Computed values

Crystal & System & Theory & Remark & Result \\
\hline
hydroxylated wurtzite ZnO(10$\bar{1}$0) (OH_t 3.0 nm⁻², OH_br 3.0 nm⁻², H$_{2}$O 3.0 nm⁻²) & Ti atom (in C9H21O3Ti; bonded to 3 O, and to O of the surface) of the adsorbed product of the step O-H* + Ti(OiPr)4 → O-Ti(OiPr)3* + iPrOH, θ = 0.75 nm⁻² & r2SCAN on r2SCAN+rVV10 geometries & the product may have lower forms; less sure, as electrons probably drifted into a level that the hole pulls down & Bader charge of Ti (with the core hole, counting its charge) 1.99 e; adsorbate's gain of Bader electrons with the core hole (which overstates the charge transfer) 0.43 \\
bare TiN(100) & surface Ti atom (bonded to 5 N, and to N of the adsorbate; level with the adsorbate-free surface's top heavy atom; one of 4 alike) beside the adsorbed product of the step Sn(NMe2)4 → Sn(NMe2)3* + NMe2*, coverage 0.86 per nm² & r2SCAN on r2SCAN+rVV10 geometries & the product may have lower forms & Bader charge of Ti (ground state) 1.91 e; Bader charge of Ti (with the core hole, counting its charge) 1.53 e; range of the initial-state Ti 2p3/2 shifts over the like atoms (highest less lowest) 0.20 eV \\
clean (001)-oriented C54 TiSi$_{2}$ surface & surface Ti atom (bonded to 7 Si, and to O of the adsorbate; 0.1 Å below the adsorbate-free surface's top heavy atom) beside reacted W(CO)6 (split into C6O5W (on Si and Ti) and O (on Si and Ti)), θ = 0.64 nm⁻² & r2SCAN on r2SCAN+rVV10 geometries & the thin slab distorts; the surface is metastable, as it has a lower form; other products may be lower & Bader charge of Ti (ground state) 1.29 e; Bader charge of Ti (with the core hole, counting its charge) 0.89 e \\
a-Ta$_{2}$O$_{5}$ (4.7 OH/nm²) & Ti atom (in C4H12N2Ti; bonded to 2 N, and to 3 O of the surface) of the adsorbed product of the step O-H* + O-Ti(NMe2)3* → (O)2Ti(NMe2)2* + HNMe2 (earlier: Ti(NMe2)4 binds at O-H and loses NMe2 as HNMe2), θ = 0.79 nm⁻² & r2SCAN on r2SCAN+rVV10 geometries & one small patch, and a learned potential made the glass; the surface is metastable, as it has a lower form; the product may have lower forms & Bader charge of Ti (ground state) 2.12 e; Bader charge of Ti (with the core hole, counting its charge) 1.88 e; adsorbate's gain of Bader electrons with the core hole (which overstates the charge transfer) 0.47 \\